First-principles data

At the r2SCAN + one-dimensional multiphonon theory with HSE06 coupling level, a pair made of an O monovacancy and As on the Si site in alpha-quartz SiO2 (total magnetization (μB): 0 for q = +1, 1 for q = 0, metastable minimum for q = +1) (remark: such values missed their lab check badly, and real capture can be far faster) shows a direct non-radiative multiphonon capture cross-section for holes at 300 K, defect initially in charge state 0 of 6.7e-21 cm².
At the HSE06 + one-dimensional multiphonon theory level, a pair made of Pt at a substitutional site and Ga at a substitutional site in diamond cubic Si (space group Fd-3m, #227) (total spin moment of 1 μB in the 0 charge state and 0 μB in the -1 charge state) (remark: the spin is unsure; from an extrapolated curve; such values missed their lab check badly, and real capture can be far faster) shows a direct MPE electron capture cross section at 300 K (initial charge 0) of 2.8e-16 cm², a direct MPE electron capture cross section at 150 K (initial charge 0) of 7.2e-17 cm², a direct MPE electron capture cross section at 450 K (initial charge 0) of 4.2e-16 cm², an electron capture coefficient Cn at 300 K by direct multiphonon capture, initial charge state 0 of 5.7e-09 cm³/s and a local Arrhenius activation energy of the electron-capture cross-section σn at about 300 K, trap charge 0 before capture of 0.04 eV.
According to HISS + one-dimensional multiphonon theory with HSE06 coupling, Se on the O site in InGaZnO4 (space group P2/m, #10) (with an ordered cation distribution, O site with local environment 1 Ga + 3 In, mean neighbour distance 2.15 Å, net spin moment 1 μB when the charge is +3 and 0 μB when it is +2, in a metastable geometry when it is +2) (remark: it has rearranged away from the named sites; one charge is never the lowest (negative U); an unsure charge correction; one vibration describes it poorly; other routes probably dominate; such values missed their lab check badly, and real capture can be far faster) has a direct MPE electron capture cross section at 300 K (initial charge +3) of 9.4e-17 cm².
According to HISS + one-dimensional multiphonon theory with HSE06 coupling, Rh on Zn's site in wurtzite ZnO (space group P63mc) (net spin 2 μB at charge +1 and 3 μB at charge 0) (remark: a lower electronic state was found; one vibration describes it poorly; other routes probably dominate; such values missed their lab check badly, and real capture can be far faster) has a direct MPE electron capture cross section at 300 K (initial charge +1) of 3.9e-15 cm².
According to r2SCAN + one-dimensional multiphonon theory with HSE06 coupling, Rh on Ga's site in wurtzite GaN (space group P63mc) (net spin 0 μB at charge +2 and 1 μB at charge +1) (remark: such values missed their lab check badly, and real capture can be far faster) has a direct non-radiative multiphonon capture cross-section for holes at 300 K, defect initially in charge state +1 of 6.3e-17 cm².
According to HSE06 + one-dimensional multiphonon theory, a pair made of the H interstitial and C on the Si site in beta-Si3N4 (total spin moment of 0 μB in the -1 charge state and 1 μB in the -2 charge state) (remark: it has rearranged away from the named sites; one charge is never the lowest (negative U); one vibration describes it poorly; from an extrapolated curve; such values missed their lab check badly, and real capture can be far faster) has a direct MPE electron capture cross section at 300 K (initial charge -1) of 1.3e-23 cm², a direct MPE electron capture cross section at 450 K (initial charge -1) of 1.9e-21 cm², an electron capture coefficient Cn at 300 K by direct multiphonon capture, initial charge state -1 of 1.8e-16 cm³/s and a local Arrhenius activation energy of the electron-capture cross-section σn at about 300 K, trap charge -1 before capture of 0.35 eV.
According to r2SCAN + one-dimensional multiphonon theory with HSE06 coupling, Y on the Hf site in HfZrO4 (space group Pc, #7) (total spin moment of 1 μB in the 0 charge state and 0 μB in the -1 charge state) (remark: the same atoms are lower as another defect; the host also self-traps holes; from an extrapolated curve; near or past the s-wave limit, so it only shows fast capture; such values missed their lab check badly, and real capture can be far faster) has a direct non-radiative multiphonon capture cross-section for holes at 300 K, defect initially in charge state -1 of 3e-16 cm².
According to HISS + one-dimensional multiphonon theory with HSE06 coupling, Zn on the Al site in wurtzite AlN (total spin moment of 2 μB in the +1 charge state and 1 μB in the 0 charge state) (remark: such values missed their lab check badly, and real capture can be far faster) has a direct non-radiative multiphonon capture cross-section for holes at 300 K, defect initially in charge state 0 of 3.2e-16 cm².
According to r2SCAN + one-dimensional multiphonon theory with HSE06 coupling, a vacancy of O in alpha-Al2O3 (space group R-3c) (net spin 1 μB at charge +1 and 0 μB at charge 0) (remark: other routes probably dominate; such values missed their lab check badly, and real capture can be far faster) has a direct MPE electron capture cross section at 300 K (initial charge +1) of 1.3e-19 cm² and a direct non-radiative multiphonon capture cross-section for holes at 300 K, defect initially in charge state 0 of 1.7e-22 cm².
According to r2SCAN + one-dimensional multiphonon theory with HSE06 coupling, Au at a substitutional site in diamond-cubic Ge (total spin moment of 1 μB in the 0 charge state and 0 μB in the -1 charge state) (remark: the spin is unsure; depends on the cell's size; from an extrapolated curve; other routes probably dominate; such values missed their lab check badly, and real capture can be far faster) has a direct MPE electron capture cross section at 300 K (initial charge 0) of 5.9e-18 cm² and a direct non-radiative multiphonon capture cross-section for holes at 300 K, defect initially in charge state -1 of 7e-16 cm².
At the HSE06 + one-dimensional multiphonon theory level, interstitial Pt in 4H-SiC (space group P63mc) (net spin 1 μB at charge +1 and 0 μB at charge 0) (remark: other routes probably dominate; such values missed their lab check badly, and real capture can be far faster) shows a direct MPE electron capture cross section at 300 K (initial charge +1) of 5.6e-21 cm², a direct MPE electron capture cross section at 150 K (initial charge +1) of 8.5e-22 cm², a direct MPE electron capture cross section at 450 K (initial charge +1) of 3.4e-20 cm², an electron capture coefficient Cn at 300 K by direct multiphonon capture, initial charge state +1 of 1.1e-13 cm³/s and a local Arrhenius activation energy of the electron-capture cross-section σn at about 300 K, trap charge +1 before capture of 0.10 eV.
According to HSE06 + one-dimensional multiphonon theory, a pair made of the H interstitial and F on the O site in monoclinic HfO2 (O site surrounded by 3 Hf atoms averaging 2.08 Å away, m_tot(q = -1) = 1 μB, m_tot(q = -2) = 0 μB, q = -2 not in its ground-state configuration) (remark: one charge is never the lowest (negative U); one charge would lose its carrier to a band; such values missed their lab check badly, and real capture can be far faster) has a direct MPE electron capture cross section at 300 K (initial charge -1) of 1.5e-19 cm², a direct MPE electron capture cross section at 150 K (initial charge -1) of 2.8e-22 cm², a direct MPE electron capture cross section at 450 K (initial charge -1) of 2e-18 cm², an electron capture coefficient Cn at 300 K by direct multiphonon capture, initial charge state -1 of 1.4e-12 cm³/s and a local Arrhenius activation energy of the electron-capture cross-section σn at about 300 K, trap charge -1 before capture of 0.19 eV.
According to HISS + one-dimensional multiphonon theory with HSE06 coupling, Tc on Ga's site in beta-Ga2O3 (space group C2/m) (on the Ga site with 6 O neighbours at a mean 2.00 Å, net spin 3 μB at charge +1 and 2 μB at charge 0) (remark: other routes probably dominate; such values missed their lab check badly, and real capture can be far faster) has a direct MPE electron capture cross section at 300 K (initial charge +1) of 5.7e-16 cm².
At the HISS + one-dimensional multiphonon theory with HSE06 coupling level, Zn on the La site in A-La2O3 (total spin moment of 1 μB in the 0 charge state and 0 μB in the -1 charge state) (remark: the same atoms are lower as another defect; the host also self-traps holes; from an extrapolated curve; near or past the s-wave limit, so it only shows fast capture; such values missed their lab check badly, and real capture can be far faster) shows a direct non-radiative multiphonon capture cross-section for holes at 300 K, defect initially in charge state -1 of 5.2e-14 cm².
At the HISS + one-dimensional multiphonon theory with HSE06 coupling level, S on the O site in monoclinic ZrO2 (space group P2_1/c, #14) (3-fold Zr-coordinated O site, mean distance 2.09 Å, total magnetic moment 1 μB for q = +1 and 0 μB for q = 0) (remark: it has rearranged away from the named sites; one charge is never the lowest (negative U); from an extrapolated curve; other routes probably dominate; depends on where the coupling is taken; such values missed their lab check badly, and real capture can be far faster) shows a direct MPE electron capture cross section at 300 K (initial charge +1) of 3.5e-22 cm².
At the r2SCAN + one-dimensional multiphonon theory with HSE06 coupling level, an As monovacancy in cubic GaAs (total spin moment of 0 μB in the +1 charge state and 1 μB in the 0 charge state) (remark: one charge is never the lowest (negative U); the carrier changes its orbital on the way; such values missed their lab check badly, and real capture can be far faster) shows a direct non-radiative multiphonon capture cross-section for holes at 300 K, defect initially in charge state 0 of 1.9e-16 cm².
At the r2SCAN + one-dimensional multiphonon theory with HSE06 coupling level, Cu on the In site in bixbyite In2O3 (space group Ia-3, #206) (In site surrounded by 6 O atoms averaging 2.18 Å away, m_tot(q = 0) = 2 μB, m_tot(q = -1) = 1 μB, q = -1 not in its ground-state configuration) (remark: one charge would lose its carrier to a band; the host also self-traps holes; from an extrapolated curve; other routes probably dominate; such values missed their lab check badly, and real capture can be far faster) shows a direct non-radiative multiphonon capture cross-section for holes at 300 K, defect initially in charge state -1 of 3.6e-17 cm².
According to HISS + one-dimensional multiphonon theory with HSE06 coupling, Au on Ga's site in zinc-blende GaP (space group F-43m) (net spin 3 μB at charge +1 and 2 μB at charge 0) (remark: the spin is unsure; such values missed their lab check badly, and real capture can be far faster) has a direct non-radiative multiphonon capture cross-section for holes at 300 K, defect initially in charge state 0 of 3e-14 cm².